{"compound": "α-alumina", "space_group": "R-3c", "system": "lead atom occupying an aluminum lattice site", "method": "HSE06", "remark": "a charge may not be stable; this method missed its lab check on levels", "photoluminescence linewidth at 300 K for recombination of a valence-band hole with the defect in charge state 0 [eV]": 0.82}
{"compound": "rutile SnO2", "space_group": "P42/mnm", "system": "Ni on Sn's site", "method": "DD-RSH-CAM", "remark": "this method missed its lab check on levels", "photoluminescence linewidth at 300 K for recombination of a valence-band hole with the defect in charge state -2 [eV]": 0.63}
{"compound": "tetragonal perovskite barium titanate", "system": "nickel atom occupying a barium lattice site", "method": "DD-RSH-CAM", "remark": "the perfect host is probably unstable at 0 K; this method missed its lab check on levels", "FWHM at 300 K of the luminescence from electron capture by a centre of charge +1 [eV]": 0.80}
{"compound": "InAl₇N₈", "space_group": "Cm", "system": "ruthenium atom occupying an aluminum lattice site, ordered alloy, Wyckoff position 4b, coordinated by 4 N at an average distance of 1.90 Å", "method": "DD-RSH-CAM", "photoluminescence linewidth at 300 K for recombination of a valence-band hole with the defect in charge state 0 [eV]": 0.61}
{"compound": "zircon-type hafnium silicate", "system": "carbon atom occupying an oxygen lattice site", "method": "DD-RSH-CAM", "photoluminescence linewidth at 300 K for recombination of a valence-band hole with the defect in charge state -1 [eV]": 0.73}
{"compound": "ferroelectric LiNbO3", "space_group": "R3c", "system": "Cl on O's site", "method": "HSE06", "remark": "this method missed its lab check on levels", "photoluminescence linewidth at 300 K for recombination of a valence-band hole with the defect in charge state 0 [eV]": 0.71}
{"compound": "wurtzite beryllium oxide", "space_group": "P6₃mc", "system": "sulfur atom occupying an oxygen lattice site", "method": "HSE06", "remark": "a charge may not be stable", "FWHM at 300 K of the luminescence from electron capture by a centre of charge +1 [eV]": 0.89}
{"compound": "zincite (zinc oxide)", "system": "rhenium atom occupying a zinc lattice site", "method": "DD-RSH-CAM", "photoluminescence linewidth at 300 K for recombination of a valence-band hole with the defect in charge state +2 [eV]": 0.63}
{"compound": "B-tantalum pentoxide", "system": "iridium atom occupying a tantalum lattice site", "method": "HSE06", "FWHM at 300 K of the luminescence from electron capture by a centre of charge 0 [eV]": 0.70}
{"compound": "monoclinic ZrO2", "space_group": "P21/c", "system": "interstitial Cl", "method": "DD-RSH-CAM", "remark": "a lower state may be missing; a charge may not be stable; this method missed its lab check on levels", "FWHM at 300 K of the luminescence from electron capture by a centre of charge 0 [eV]": 0.77}
{"compound": "magnesium aluminate spinel", "space_group": "Fd-3m", "system": "copper atom occupying a magnesium lattice site", "method": "HSE06", "remark": "this method missed its lab check on levels", "photoluminescence linewidth at 300 K for recombination of a valence-band hole with the defect in charge state -1 [eV]": 0.74}
{"compound": "cadmoselite (cadmium selenide)", "system": "zirconium atom occupying a cadmium lattice site", "method": "DD-RSH-CAM", "photoluminescence linewidth at 300 K for recombination of a valence-band hole with the defect in charge state +1 [eV]": 0.34}
{"compound": "cubic boron phosphide", "system": "sodium atom occupying a boron lattice site", "method": "DD-RSH-CAM", "remark": "not converged with the cell's size", "FWHM at 300 K of the luminescence from electron capture by a centre of charge +1 [eV]": 0.21}
{"compound": "cubic diamond (carbon)", "system": "potassium interstitial", "method": "HSE06", "remark": "the carriers may be the host's own; a lower state may be missing; not converged with the cell's size; this method missed its lab check on levels", "photoluminescence linewidth at 300 K for recombination of a valence-band hole with the defect in charge state 0 [eV]": 0.30}
{"compound": "indium gallium zinc oxide (ZnInGaO₄)", "space_group": "R3m", "system": "cadmium atom occupying an indium lattice site", "method": "HSE06", "remark": "may be too shallow; not checked against measurements", "FWHM at 300 K of the luminescence from electron capture by a centre of charge 0 [eV]": 0.49}
{"compound": "GaAl₇N₈", "space_group": "Cm", "system": "titanium atom occupying an aluminum lattice site, ordered alloy, Wyckoff position 4b, coordinated by 4 N at an average distance of 1.89 Å", "method": "HSE06", "remark": "this method missed its lab check on levels", "photoluminescence linewidth at 300 K for recombination of a valence-band hole with the defect in charge state 0 [eV]": 0.64}
{"compound": "zinc-blende cadmium sulfide", "space_group": "F-43m", "system": "tungsten atom occupying a cadmium lattice site", "method": "HSE06", "photoluminescence linewidth at 300 K for recombination of a valence-band hole with the defect in charge state +1 [eV]": 0.41}
{"compound": "HfZrO4", "space_group": "Cmmm", "system": "interstitial W", "method": "HSE06", "remark": "a lower state may be missing; a charge may not be stable; this method missed its lab check on levels", "FWHM at 300 K of the luminescence from electron capture by a centre of charge +5 [eV]": 0.72}
{"compound": "β-Si3N4", "space_group": "P63/m", "system": "Pt on Si's site", "method": "HSE06", "photoluminescence linewidth at 300 K for recombination of a valence-band hole with the defect in charge state -2 [eV]": 0.64}
{"compound": "C-type scandium oxide", "system": "chlorine atom occupying an oxygen lattice site", "method": "DD-RSH-CAM", "remark": "this method missed its lab check on levels", "photoluminescence linewidth at 300 K for recombination of a valence-band hole with the defect in charge state 0 [eV]": 0.72}
{"compound": "rutile magnesium fluoride", "system": "chlorine atom occupying a fluorine lattice site", "method": "HSE06", "FWHM at 300 K of the luminescence from electron capture by a centre of charge +1 [eV]": 0.75}
{"compound": "h-boron nitride", "system": "niobium atom occupying a boron lattice site", "method": "HSE06", "photoluminescence linewidth at 300 K for recombination of a valence-band hole with the defect in charge state 0 [eV]": 0.54}
{"compound": "ceria (CeO₂)", "space_group": "Fm-3m", "system": "aluminum interstitial", "method": "DD-RSH-CAM", "remark": "a lower state may be missing; this method missed its lab check on levels", "photoluminescence linewidth at 300 K for recombination of a valence-band hole with the defect in charge state +2 [eV]": 0.67}
{"compound": "cubic gallium arsenide", "system": "molybdenum atom occupying a gallium lattice site", "method": "DD-RSH-CAM", "photoluminescence linewidth at 300 K for recombination of a valence-band hole with the defect in charge state 0 [eV]": 0.29}